Simulation summary

We ran transition-state theory on optB88-vdW//r²SCAN+rVV10 on the reaction [C4H9S]* + HfCl4 → Cl* + [C4H9S]HfCl3 at a full inhibitor layer of butanethiol (bound by BuSH → C4H9S* + ½ H2; 5.4 per nm²) on clean platinum (111) surface (in-plane cell area 1.67 nm², pressure of the gas 10 Pa) (remark: not checked against measurements; from a constrained structure, not a true saddle; the products lie above the transition state; with estimated vibrations) and found that its Arrhenius activation energy of the surface reaction starting from the adsorbed state at 250 °C is 2.10 eV, its log k (base 10, k in s⁻¹) for the surface reaction from the adsorbed state at 250 °C is -7.8 and its log10 of the probability of reaction per gas-surface collision at 250 °C is -20.5.

We ran HSE06-D3(BJ)//r²SCAN+rVV10 on the reaction N-AlMe(OiPr)* + N → N-AlMe(OCMe2)* + NH (hydrogen abstraction by a radical; following N-H* + AlMe2(OiPr) → N-AlMe(OiPr)* + CH4; the grafted Al is bonded to one N and one NH2 of the surface) on AlN(10-10) slab whose top Al atoms each carry one NH₂ and whose top N atoms each carry one H (periodic cell with a 0.93 nm² cross section) and found that its position of the reacted slab's lowest empty electronic state relative to E_vac after release of any product gas is -1.16 eV.